First-principles data

## amorphous SiO2 network averaging 1/6 OH group per Si atom (model stoichiometry Si36O75H6), one Kr atom, diffusion bottleneck of a single cell, in an Si12O12 ring, centered 2.28 Å from the closest atom of the guest-free glass, closest contact d(Kr–O) = 2.83 Å
transition-state theory on r²SCAN+rVV10 results
remark: not checked against measurements; the glass is a bond-switching model; uncertain by an order of magnitude or more; a real film may be far more permeable
log_10 of the 200 °C dilute-gas permeability through that cell, expressed in mol s⁻¹ m⁻¹ Pa⁻¹: -21.2
log_10 of the 400 °C dilute-gas permeability through that cell, expressed in mol s⁻¹ m⁻¹ Pa⁻¹: -19.1

## amorphous SiO2 of low density, one Ar atom, at one cell's bottleneck, in a ring of 8 Si and 8 O atoms, centred 2.74 Å from the nearest atom of the undisturbed glass, closest contact Ar to O 2.90 Å
transition-state theory on r²SCAN+rVV10 results
remark: not checked against measurements; the glass is a bond-switching model; uncertain by an order of magnitude or more; a real film may be far more permeable
log_10 of the 25 °C dilute-gas permeability through that cell, expressed in mol s⁻¹ m⁻¹ Pa⁻¹: -14.2
log_10 of the 200 °C dilute-gas permeability through that cell, expressed in mol s⁻¹ m⁻¹ Pa⁻¹: -14.0
log_10 of the 400 °C dilute-gas permeability through that cell, expressed in mol s⁻¹ m⁻¹ Pa⁻¹: -13.9
log_10 of the 900 °C dilute-gas permeability through that cell, expressed in mol s⁻¹ m⁻¹ Pa⁻¹: -13.8

## amorphous organosilicate dielectric (SiCOH) with a CH2 bridge fraction of 0.25 (model composition Si32C16O48H32), one CO molecule, at one cell's bottleneck, in a ring of 12 Si, 3 C and 9 O atoms, centred 1.73 Å from the nearest atom of the undisturbed glass, closest contact C to H 2.29 Å
transition-state theory on r²SCAN+rVV10 results
remark: not checked against measurements; the glass is a bond-switching model; uncertain by an order of magnitude or more; a real film may be far more permeable
log_10 of the 25 °C dilute-gas permeability through that cell, expressed in mol s⁻¹ m⁻¹ Pa⁻¹: -17.8
log_10 of the 200 °C dilute-gas permeability through that cell, expressed in mol s⁻¹ m⁻¹ Pa⁻¹: -16.6
log_10 of the 400 °C dilute-gas permeability through that cell, expressed in mol s⁻¹ m⁻¹ Pa⁻¹: -16.0

## a-C:H with 36 at.% H (modeled as C96H54), one H2O molecule
transition-state theory on PBE0-D3(BJ) on r²SCAN+rVV10 geometries results
remark: not checked against measurements; the glass is a bond-switching model; for the intact gas, which may also react with the glass; uncertain by an order of magnitude or more; a real film may be far more permeable
log₁₀[P/(mol m⁻¹ s⁻¹ Pa⁻¹)] for the dilute gas at 200 °C, 5-cell median: -26.4
log₁₀[P/(mol m⁻¹ s⁻¹ Pa⁻¹)] for the dilute gas at 400 °C, 5-cell median: -23.0

## FSG (SiOF) with 7 at.% F (modeled as Si36F8O68), one Kr atom
transition-state theory on r²SCAN on r²SCAN+rVV10 geometries results
remark: not checked against measurements; the glass is a bond-switching model; may hold only below about 10^5 Pa; uncertain by an order of magnitude or more; a real film may be far more permeable
log₁₀[P/(mol m⁻¹ s⁻¹ Pa⁻¹)] for the dilute gas at 25 °C, 5-cell median: -35.1

## Al2SiO5 in the amorphous state, one H2O molecule, at the bottleneck of one simulation cell, centered 1.8 Å from the nearest atom of the unperturbed glass, shortest guest–host contact H···O 1.56 Å
transition-state theory on r²SCAN+rVV10 results
remark: not checked against measurements; a learned potential made the glass; bonds of the glass change; may hold only below about 10^-7 Pa; for the intact gas, which may also react with the glass; uncertain by an order of magnitude or more; a real film may be far more permeable
log_10 of the 25 °C dilute-gas permeability through that cell, expressed in mol s⁻¹ m⁻¹ Pa⁻¹: -29.5

## a-SiOC (9 at.% C, H-free, Si42C10O64 supercell), one Ar atom, one amorphous cell, at its Si12C1O11 ring bottleneck, nearest atom 2.79 Å from the center in the gas-free matrix, minimum penetrant–matrix distance Ar–O 2.88 Å
transition-state theory on r²SCAN+rVV10 results
remark: not checked against measurements; the glass is a bond-switching model; may hold only below about 10^5 Pa; the top is approximate, as no saddle converged; uncertain by an order of magnitude or more; a real film may be far more permeable
log_10 of the 25 °C dilute-gas permeability through that cell, expressed in mol s⁻¹ m⁻¹ Pa⁻¹: -13.4

## hydrogenated amorphous silicon carbonitride (SiCN:H) with 39% H (modelled as Si36N22C28H54), one Ar atom, at one cell's bottleneck, in a ring of 13 Si, 10 C and 3 N atoms, centred 1.73 Å from the nearest atom of the undisturbed glass, closest contact Ar to H 2.40 Å
transition-state theory on r²SCAN+rVV10 results
remark: not checked against measurements; the glass is a bond-switching model; the top is approximate, as no saddle converged; uncertain by an order of magnitude or more; a real film may be far more permeable
log_10 of the 25 °C dilute-gas permeability through that cell, expressed in mol s⁻¹ m⁻¹ Pa⁻¹: -25.0
log_10 of the 200 °C dilute-gas permeability through that cell, expressed in mol s⁻¹ m⁻¹ Pa⁻¹: -21.0
log_10 of the 400 °C dilute-gas permeability through that cell, expressed in mol s⁻¹ m⁻¹ Pa⁻¹: -18.9

## methylated silica glass (SiCOH) with three Si atoms for every two methyl groups (simulation cell Si27C18O45H54), one triplet O2 molecule, at the bottleneck of one simulation cell, centered 1.75 Å from the nearest atom of the unperturbed glass, shortest guest–host contact O···H 2.57 Å
transition-state theory on r²SCAN+rVV10 results
remark: not checked against measurements; the glass is a bond-switching model; the search can miss sites where the gas takes an electron or reacts; what the saddle joins is unconfirmed; the top is approximate, as no saddle converged; uncertain by an order of magnitude or more; a real film may be far more permeable
log_10 of the 25 °C dilute-gas permeability through that cell, expressed in mol s⁻¹ m⁻¹ Pa⁻¹: -13.1
log_10 of the 200 °C dilute-gas permeability through that cell, expressed in mol s⁻¹ m⁻¹ Pa⁻¹: -13.2
log_10 of the 400 °C dilute-gas permeability through that cell, expressed in mol s⁻¹ m⁻¹ Pa⁻¹: -13.1

## OSG (SiCOH) with one methyl group per three Si atoms (modeled as Si30C10O55H30), one Ne atom, at the bottleneck of one cell, in a ring of 11 Si and 11 O atoms, centered 1.74 Å from the nearest atom of the unperturbed glass, shortest contact Ne–H 2.16 Å
transition-state theory on r²SCAN+rVV10 results
remark: not checked against measurements; the glass is a bond-switching model; uncertain by an order of magnitude or more; a real film may be far more permeable
log_10 of the 25 °C dilute-gas permeability through that cell, expressed in mol s⁻¹ m⁻¹ Pa⁻¹: -18.5
log_10 of the 200 °C dilute-gas permeability through that cell, expressed in mol s⁻¹ m⁻¹ Pa⁻¹: -16.7
log_10 of the 400 °C dilute-gas permeability through that cell, expressed in mol s⁻¹ m⁻¹ Pa⁻¹: -15.7

## amorphous SiN:H containing 20 at.% hydrogen (modeled as Si44N62H26), one CH4 molecule, diffusion bottleneck of a single cell, in an Si6N6 ring, centered 0.89 Å from the closest atom of the guest-free glass, closest contact d(H–N) = 1.86 Å
transition-state theory on r²SCAN+rVV10 results
remark: not checked against measurements; the glass is a bond-switching model; uncertain by an order of magnitude or more; a real film may be far more permeable
log_10 of the 25 °C dilute-gas permeability through that cell, expressed in mol s⁻¹ m⁻¹ Pa⁻¹: -94.1
log_10 of the 200 °C dilute-gas permeability through that cell, expressed in mol s⁻¹ m⁻¹ Pa⁻¹: -65.1
log_10 of the 400 °C dilute-gas permeability through that cell, expressed in mol s⁻¹ m⁻¹ Pa⁻¹: -50.3

## Si22C22O33H66 supercell representing low-k OSG (SiCOH) with one terminal methyl per Si, one CO2 molecule, at the bottleneck of one simulation cell, centered 1.25 Å from the nearest atom of the unperturbed glass, shortest guest–host contact O···H 2.51 Å
transition-state theory on r²SCAN+rVV10 results
remark: not checked against measurements; the glass is a bond-switching model; the gas only turns or shifts at the saddle; one of the path's saddles is unconfirmed, so the barrier may be too low; uncertain by an order of magnitude or more; a real film may be far more permeable
log_10 of the 25 °C dilute-gas permeability through that cell, expressed in mol s⁻¹ m⁻¹ Pa⁻¹: -15.8
log_10 of the 200 °C dilute-gas permeability through that cell, expressed in mol s⁻¹ m⁻¹ Pa⁻¹: -15.4
log_10 of the 400 °C dilute-gas permeability through that cell, expressed in mol s⁻¹ m⁻¹ Pa⁻¹: -15.1